Crystal	Space group	System	Method	Remark	Result	expt.
CsCl-type SiRu	#221	-	DFT-PBEsol	-	λe-ph 0.150; mean free path of electrons at 300 K 43.05 nm	-
B2 TiOs	Pm-3m	-	DFT-PBEsol	-	λe-ph 0.096; mean free path of electrons at 300 K 54.92 nm	-
orthorhombic NiB (nickel boride)	#63	-1.2% biaxial strain in the (100) plane	DFT-PBEsol	-	λe-ph 0.196; mean free path of electrons at 300 K 13.11 nm	-
rock-salt ZrC	#225	+3.38% shear strain between [110] and [001]	DFT-PBEsol	-	λe-ph 0.171; mean free path of electrons at 300 K 22.30 nm	-
cubic Laves phase LuAl2	Fd-3m	-	DFT-r2SCAN	-	λe-ph 0.353; mean free path of electrons at 300 K 7.847 nm	-
NbWMoNi	F-43m	-	DFT-r2SCAN	doubtful	λe-ph 1.113; mean free path of electrons at 300 K 1.364 nm	-
cubic Pt	#225	-	DFT-r2SCAN	-	λe-ph 0.704; mean free path of electrons at 300 K 5.012 nm	electron–phonon coupling constant = 0.6 (empirical, from tunnelling, Tc and specific heat)
δ-SnAu	#194	-0.8% biaxial strain in the (11-20) plane	DFT-PBEsol	-	λe-ph 0.496; mean free path of electrons at 300 K 10.34 nm	-
cubic Zn-La compound ZnLa	#221	on the lattice of MgLa	DFT-r2SCAN	-	λe-ph 1.131; mean free path of electrons at 300 K 1.865 nm	-
cubic Cu	#225	at 8 GPa	DFT-r2SCAN	-	λe-ph 0.114; mean free path of electrons at 300 K 43.70 nm	Cu (Fm-3m) at ambient pressure: electron–phonon coupling constant = 0.13 (average over Fermi surface)
rock-salt LaTe	#225	at 1.5 GPa	DFT-r2SCAN	doubtful	λe-ph 0.482	-
fluorite-type Al2Pt	#225	-	DFT-PBEsol	doubtful	λe-ph 0.404	-
Zr2Ni	I4/mcm	-1.2% uniaxial strain along [100]	DFT-PBEsol	-	λe-ph 0.670; mean free path of electrons at 300 K 2.274 nm	-
V	Im-3m	at 8 GPa	DFT-r2SCAN	doubtful	λe-ph 1.725	V (Im-3m) at ambient pressure: electron–phonon coupling constant = 0.6 (empirical, from tunnelling, Tc and specific heat)
B2 PdCu	#221	-	DFT-PBEsol	-	λe-ph 0.114; mean free path of electrons at 300 K 27.39 nm	-
L12 AuAg3	-	-	DFT-PBEsol	-	λe-ph 0.137; mean free path of electrons at 300 K 43.38 nm	-
CsCl-type AlCo	-	-	DFT-r2SCAN	-	λe-ph 0.056; mean free path of electrons at 300 K 86.04 nm	-
rock-salt TiC	-	at 3 GPa	DFT-r2SCAN	doubtful	λe-ph 0.202	-
MgCu2-type Al2La	-	-	DFT-PBEsol	-	λe-ph 0.641; mean free path of electrons at 300 K 3.994 nm	-
fcc Ti	-	-	DFT-r2SCAN	-	λe-ph 1.120; mean free path of electrons at 300 K 1.706 nm	Ti (hcp, P63/mmc): electron–phonon coupling constant = 0.38
β-brass (ZnCu)	-	at 8 GPa	DFT-r2SCAN	-	λe-ph 0.253; mean free path of electrons at 300 K 21.79 nm	-
rock-salt HfN	-	-	DFT-r2SCAN	-	λe-ph 0.970; mean free path of electrons at 300 K 4.322 nm	-
tetragonal Ta-Ag-Cu-Al compound TaAgCuAl	#99	-	DFT-PBEsol	doubtful	λe-ph 0.187	-
γ-ZrH	-	+2.25% shear strain between [001] and [100]	DFT-PBEsol	-	λe-ph 0.389; mean free path of electrons at 300 K 5.066 nm	-
blue gold (In2Au)	-	-	DFT-r2SCAN	-	λe-ph 0.408; mean free path of electrons at 300 K 15.22 nm	-
Zr3HfN4	Cmmm	on the lattice of Zr3TiN4	DFT-PBEsol	-	λe-ph 0.636; mean free path of electrons at 300 K 6.854 nm	-
body-centered cubic Rb	-	at 6 GPa	DFT-PBEsol	-	λe-ph 0.132; mean free path of electrons at 300 K 22.19 nm	-
fcc Al	-	at 9 GPa	DFT-r2SCAN	-	λe-ph 0.279; mean free path of electrons at 300 K 39.79 nm	Al (Fm-3m) at ambient pressure: electron–phonon coupling constant = 0.38 (by McMillan's formula)
CsCl-type AlRu	-	-	DFT-PBEsol	-	λe-ph 0.369; mean free path of electrons at 300 K 8.795 nm	-
Cu3Au-type Cu3Pt	-	-	DFT-r2SCAN	doubtful	λe-ph 0.126; mean free path of electrons at 300 K 30.55 nm	-
fcc Ag	-	-	DFT-r2SCAN	-	λe-ph 0.140; mean free path of electrons at 300 K 49.54 nm	electron–phonon coupling constant = 0.13 (recommended thermodynamic lambda)
NaCl-type LaS	-	at 1.5 GPa	DFT-PBEsol	-	λe-ph 0.340; mean free path of electrons at 300 K 8.473 nm	-